Calculated properties

GaZnTi2 (P4/mmm, no. 123) by SevenNet-0 (machine-learned potential) → volume 15 Å3/atom